Computed values

We ran DFT-PBE on a neutral Ca vacancy in MnCaSi (space group No. 129) (24-atom cell) and found that its density of states within about 0.4 eV of the Fermi energy is 0.759 states/eV per atom, its spin polarization near the Fermi level is -22.89 %, its net magnetic moment of the simulation cell (spin only) is 16.53 μ_B and its maximum local spin moment is 2.111 μ_B. When neutral Ga on the In site (site 1 of 2) in GaIn2Sb3 (space group No. 156) (24-atom cell) is calculated with DFT-PBE (remark: doubtful), the density of states within about 0.4 eV of the Fermi energy is 0.069 states/eV per atom. We ran DFT-r2SCAN on WTi5C6 (space group C2/m) and found that its density of states within about 0.4 eV of the Fermi energy is 0.249 states/eV per atom. We ran GFN1-xTB (tight binding) on a neutral C self-interstitial in Ge3C (space group No. 10) (32-atom cell) and found that its density of states within about 0.4 eV of the Fermi energy is 0.270 states/eV per atom. When neutral Ir on the Rh site in Al5Rh4Ir (space group No. 83) (30-atom cell) is calculated with DFT-PBE (remark: doubtful), the density of states within about 0.4 eV of the Fermi energy is 0.269 states/eV per atom. We ran DFT-PBE on Hf2TaNbV8 (space group R3m) (remark: doubtful) and found that its density of states within about 0.4 eV of the Fermi energy is 1.470 states/eV per atom. We ran DFT-r2SCAN on Se substituting for Sb (next to 1 Cd and 3 Sn) in CdSnSb2 (space group R3m) (1 in 14) and found that its density of states within about 0.4 eV of the Fermi energy is 0.247 states/eV per atom. We ran WC on Ni8SnGeSi6 (space group Amm2) and found that its density of states within about 0.4 eV of the Fermi energy is 0.321 states/eV per atom and its ΔE_mix vs. Pmm2 Ni4GeSi3 and Pmm2 Ni4SnSi3 is 4.742 meV per atom. When InMg10As (space group No. 38) is calculated with PBE+D3(BJ), the density of states within about 0.4 eV of the Fermi energy is 0.400 states/eV per atom. We ran DFT-PBEsol on As incorporated on the Si sublattice (next to 3 Mo, 5 Si and 2 W) in MoW2Si6 (space group No. 12) (1 in 18) and found that its density of states within about 0.4 eV of the Fermi energy is 0.171 states/eV per atom. When Ti2HfZrN4 (space group No. 12) is calculated with RPBE, the density of states within about 0.4 eV of the Fermi energy is 0.386 states/eV per atom. We ran DFT (LDA) on YSb (space group Immm) and found that its density of states within about 0.4 eV of the Fermi energy is 0.170 states/eV per atom.